We ran RPBE//rev-vdW-DF2 on cyclo[CH2CH2CH2CH2CH2CH2CHCH]* → cyclo[CH2CH2CH2CHCH2CH2CHCH]* + H* on Rh(100) and found that its forward activation barrier from the adsorbed reactant is 1.32 eV and its transition-state energy referenced to the vapour-phase reactant is 0.96 eV. We ran rev-vdW-DF2 on the reaction Mo((CH3)3CN)2(NH3)* → Mo((CH3)3CNH)((CH3)3CN)(NH2)* on Mo/N-terminated β-Mo2N(001) (remark: this method missed its lab check; the program warned about an electronic state) and found that its forward activation barrier from the adsorbed reactant is 0.95 eV. We ran r2SCAN+rVV10//rev-vdW-DF2 on the reaction SiHOCH3* → SiOCH3* + H* on Si-terminated ZrSi2(021) (axes c < a < b) (remark: the same calculation in rev-vdW-DF2 missed its lab check; the barrier may be too low, as DFT didn't follow the whole path) and found that its forward activation barrier from the adsorbed reactant is 0.27 eV. We ran RPBE//rev-vdW-DF2 on decomposition of adsorbed CHCHCCHCO to adsorbed CHCHCCH and adsorbed CO on the Ir(100) surface and found that its forward activation barrier from the adsorbed reactant is 0.33 eV.